DFT results

crystal	space group	system	experiment	functional	theoretical bandgap [eV]
monoclinic Bi$_{3}$SbS$_{3}$	P2$_{1}$/m, no. 11	biaxial ε$_{∥}$ = -1%, (100) plane	-	LDA	0.6
rhombohedral Ga$_{2}$Al$_{2}$BAs$_{5}$	R3m, no. 160	-	-	HSE06	0.9
SnCdTeSe	P4/mmm	at 2 GPa	-	HSE06	0.0
tetragonal Ba$_{2}$Cu$_{3}$Se$_{2}$Te$_{2}$	I4/mmm, no. 139	-	-	r2SCAN	0.0
trigonal Be$_{3}$Zn$_{3}$Se$_{5}$Te	P3m1, no. 156	-	-	HSE06	1.8
monoclinic C$_{4}$H$_{9}$NO$_{4}$Se	Pc, no. 7	biaxial ε$_{∥}$ = +0.8%, (001) plane	-	r²SCAN+D3(BJ)	4.2
orthorhombic InSb	Cmcm, no. 63	-	InSb (sphalerite, F-43m): band gap = 0.17 eV (300 K, direct)	HSE12s	0.0
monoclinic Sn$_{2}$TiS$_{4}$Se$_{2}$	C2/m, no. 12	-	-	HSE06+D3(BJ)	0.7